DFT results

LiTi3Se6 [#164] | PBE | density of states within about 0.2 eV of the Fermi energy: 0.419 states/eV per atom
YRu3Si2 [#191] | revTPSS | density of states within about 0.2 eV of the Fermi energy: 0.903 states/eV per atom
tantalum(III) nitride [#194], on the lattice of HfN | PBE | density of states within about 0.2 eV of the Fermi energy: 0.273 states/eV per atom
NbW6 [#69], +1% uniaxial strain along [001], other dimensions held | PBE | density of states within about 0.2 eV of the Fermi energy: 0.418 states/eV per atom | strain-induced change in total energy: 2.188 meV atom⁻¹ | uniaxial stress (tension positive): 4.429 GPa